splitting of a free WHCl2 molecule into neutral WHCl and Cl fragments by B2GP-PLYP-D3(BJ)//ωB97X-D3(BJ) (remark: not checked against measurements) → bond dissociation energy D_0 4.57 eV
the gas-phase dissociation MoO2(OEt) → MoO(OEt) + O by B2GP-PLYP-D3(BJ)//ωB97X-D3(BJ) (remark: not checked against measurements) → bond dissociation energy D_0 6.57 eV
splitting of a free (CF3)2CHOH molecule into neutral (CF3)2COH and H fragments, parent molecule: hexafluoroisopropanol by PBE0-D3(BJ)//ωB97X-D3(BJ) (remark: not checked against measurements) → bond dissociation energy D_0 3.86 eV
the gas-phase dissociation Rh(allyl)(CO) → Rh(allyl) + CO by PBE0-D3(BJ)//ωB97X-D3(BJ) (remark: not checked against measurements) → bond dissociation energy D_0 2.12 eV
gas-phase dissociation SiMe3(SH) → SiMe2(SH) + CH3 by ωB97M-V//ωB97X-D3(BJ) (remark: not checked against measurements) → bond dissociation energy D_0 3.95 eV
gas-phase dissociation SbH2Et → SbHEt + H by CCSD(T)//ωB97X-D3(BJ) (remark: not checked against measurements) → bond dissociation energy D_0 2.80 eV
splitting of a free CClBrI2 molecule into neutral CClI2 and Br fragments by r²SCAN-D4//ωB97X-D3(BJ) (remark: not checked against measurements) → bond dissociation energy D_0 2.02 eV
the gas-phase dissociation Au(CNMe) → Au + CNMe, CNMe: methyl isocyanide by ωB97M-V//ωB97X-D3(BJ) (remark: not checked against measurements) → bond dissociation energy D_0 0.84 eV
the gas-phase dissociation P(vinyl) → P + C2H3 by ωB97M-V//ωB97X-D3(BJ) (remark: not checked against measurements) → bond dissociation energy D_0 3.76 eV
gas-phase dissociation TiCpF3 → TiF3 + Cp by r²SCAN-D4//ωB97X-D3(BJ) (remark: not checked against measurements) → bond dissociation energy D_0 3.27 eV
the gas-phase dissociation GaMe2(dmp) → GaMe2 + dmp, dmp: 3-dimethylaminopropyl by r²SCAN-D4//ωB97X-D3(BJ) (remark: not checked against measurements) → bond dissociation energy D_0 3.57 eV
gas-phase dissociation PMe2(SMe) → PMe2 + SMe by B2GP-PLYP-D3(BJ)//ωB97X-D3(BJ) (remark: not checked against measurements) → bond dissociation energy D_0 2.79 eV